According to HSEsol, monoclinic Nb₈ReN₉ in No. 8 (middle pair) has a DOS near EF (about ±0.4 eV) of 0.198 states/eV per atom.

At the mBEEF level, Mg9InSn2 in P4/mmm (remark: doubtful) shows a DOS near EF (about ±0.4 eV) of 0.357 states/eV per atom.

According to HSE06, orthorhombic WRu₆Al₅(010) in No. 65 (12.7 Å film) has a work function φ of 4.73 eV.

At the mTASK level, cubic Sr₂PdAg(110) in No. 225 (7.9 Å film) shows a DOS near EF (about ±0.2 eV) of 0.467 states/eV per atom.